Within band alignment in G0W0 (on r²SCAN's bands), a BiTaO4(001) slab (space group P-1) (remark: about 0.4 eV more on a face of like energy) is found to have a limiting energy barrier from CdTe calculated with one-shot GW of 0.83 eV.